Computed values

DFT (r2SCAN) predicts that a Ge vacancy with added 3 H near the interface of pseudomorphic Si0.5Ge0.5 on Si(001) (3.5 Å into the Si0.5Ge0.5 from interface 1) (remark: one site in one model; a nearby site is lower; a lower state of another sort isn't counted; not checked against measurements) has a total energy gain from adding 3 free H atoms, charge state 0 throughout of 8.35 eV and an energy released on binding 3 free H atoms, EF = E_VBM of Si0.5Ge0.5 of 8.35 eV. HISS predicts that a Si vacancy with added 3 H near the interface of SiO2 on the polar faces of 4H-SiC (d = 0.7 Å into 4H-SiC, interface 1: SiO2/Si-face 4H-SiC(0001)) (remark: one site in one model; the defect moves or rebonds away from this site; includes a wider rearrangement of the stack; the passivant doesn't stay bonded at the defect; its rebonding leaves an atom further out short of a bond; its depth differs with its charge; not checked against measurements) has a binding energy (positive if bound) relative to 3 free H atoms (Fermi level at the VBM of 4H-SiC) of 8.32 eV and a binding energy (positive if bound) relative to 3 free H atoms (Fermi level at mid-gap of 4H-SiC) of 11.15 eV. HISS gives a Ga vacancy with added 3 H near the interface of SiO2 on the polar faces of GaN (3.3 Å from the SiO2/Ga-face GaN(0001) interface (interface 1), on the GaN side) (remark: one site in one model; a broken-symmetry spin state; not checked against measurements) a total energy gain from adding 3 free H atoms, charge state +1 throughout of 13.92 eV. HISS gives a Si vacancy with added 3 H near the interface of pseudomorphic Si0.75Ge0.25 on Si(001) (3.4 Å from interface 1 on the Si0.75Ge0.25 side) (remark: one site in one model; not checked against measurements) a total energy gain from adding 3 free H atoms, charge state +1 throughout of 9.55 eV, an energy released on binding 3 free H atoms, EF = E_VBM of Si0.75Ge0.25 of 9.55 eV and a binding energy of 3 H atoms with respect to free atoms, positive for bound, Fermi level at the Si0.75Ge0.25 conduction-band edge of 8.58 eV.